DFT results

| crystal | space group | functional | remark | result |
|---|---|---|---|---|
| orthorhombic Gd3Tl7 | Cmmm | r²SCAN | - | largest atomic moment 7.27 μB; magnetisation 0.00 T; size of the spin polarisation at Fermi level 0.00 %; lead of parallel spins over the best other order -32 meV per magnetic atom |
| Ni3Sb2Te2 | Cm | r2SCAN+rVV10 | - | net magnetic moment 0.00 μB/atom |
| β-lithium beryllium silicate | - | HSE06 | without LO-TO splitting | highest zone-center phonon frequency 990 cm-1 |
| monoclinic Hg2Sn2Sr | C2/m | r2SCAN+rVV10 | - | bulk modulus 47 GPa |